Calculated properties

amorphous SiO2 surface with an F coverage of 4.1 nm⁻², ligand transfer F* + GeCl4 → Cl* + GeFCl3, which hands Cl to a top Si atom (originally bonded to 3 O and 1 F), 1.45 nm² cell / RPBE//r2SCAN+rVV10 (remark: r2SCAN+rVV10 missed its lab check on barriers; one patch of a glass that a learned potential made; the surface is metastable, as it has a lower form) / activation energy from the adsorbed state 2.04 eV / energy of the transition state relative to the isolated reactants 2.45 eV / reverse barrier height referenced to the adsorbed products 0.48 eV / effective activation energy E_a,eff (largest uphill climb from any state to a later one, desorption included) 2.45 eV